Computed values

alpha-quartz SiO2 (P3221), C on O's site next to Mg on Si's site, charge -1, spin 1/2, about C1 symmetry, nucleus: O with 2 Si at 1.59 to 1.63 Å, 2.87 Å from the atom with the most spin; DD-PBE0 on HSE06 geometries; isotropic ¹⁷O hyperfine coupling a: -18.6 MHz; axial ¹⁷O hyperfine coupling b (A∥ = a + 2b): -2.45 MHz; quadrupole coupling eQVzz/h of ¹⁷O: -5.57 MHz; net spin on the atom (in its Voronoi cell): 0.019 electrons
monoclinic hafnium oxide, Ti at the Hf position adjacent to a H interstitial defect, charge 0, spin 1/2, about C1 symmetry, nucleus: O with 1 H at 0.99 Å, 1 Ti at 2.15 Å and 2 Hf at 2.18 to 2.25 Å, 2.15 Å from the atom with the most spin; r2SCAN on HSE06 geometries (remark: in a test radical the isotropic part was over 25% off the all-electron value); isotropic ¹⁷O hyperfine coupling a: 1.14 MHz; axial ¹⁷O hyperfine coupling b (A∥ = a + 2b): -0.83 MHz